DFT results

## Rb3Ho3ThTe8 (space group R-3m, No. 166)
r2SCAN+rVV10 results
volume: 38.8 Å³/atom

## Cu2PdSnSe4 (space group I-42m, No. 121)
DFT (r2SCAN) results
reflectance (450 nm): 23 %
reflectance (550 nm): 22 %
reflectance (633 nm): 29 %
reflectance (650 nm): 32 %

## Sc2Re3Si4 (space group P41212)
DFT (r2SCAN) results
formation energy: -0.67 eV/atom

## Cd5(AsO4)3Cl (space group P6_3/m, No. 176)
DFT (r2SCAN) results
volume: 13.7 Å³/atom

## β-tin selenide (space group Cmcm, No. 63)
r2SCAN+rVV10 shifted to the HSE06 gap results
refractive index at 589 nm (along a): 6.79
refractive index at 589 nm (along b): 4.32
refractive index at 589 nm (along c): 6.18
expt.: SnSe (Pnma): refractive index 3.595 (extrapolated to infinite wavelength), refractive index 3.8 (at 589 nm)

## CaIn2Te4 (space group I422)
r2SCAN+rVV10 results
electron density of states mass: 0.23 m_e
effective density of conduction states at 300 K: 2.8e+18 per cm³
distance to the next conduction band: 1.86 eV
hole mass: 0.63 m_e
hole density of states mass: 1.8 m_e
effective density of valence states at 300 K: 6.2e+19 per cm³

## Cs2NaInBi2 (space group Ibam)
r2SCAN+rVV10 results
elastic constant (C11): 33.2 GPa
elastic constant (C12): 11.2 GPa
elastic constant (C13): 4.4 GPa
elastic constant (C22): 27.2 GPa
elastic constant (C23): 11.1 GPa
elastic constant (C33): 36.3 GPa

## Ca5YZn6 (space group Cmmm, No. 65)
DFT (r2SCAN) results
reflectance (450 nm): 56 %
reflectance (550 nm): 48 %
reflectance (633 nm): 48 %
reflectance (650 nm): 49 %